First-principles data

compound	system	method	remark	¹⁷O C_Q [MHz]
amorphous InGaZnO₄ generated with a cooling rate of 270 K/ps	O atom (bonded to 3 Ga at 1.87 to 1.89 Å), quenched, defect-free, sample ID 5	HSE06 on r2SCAN geometries	such values missed their lab check; a learned potential made the glass	5.20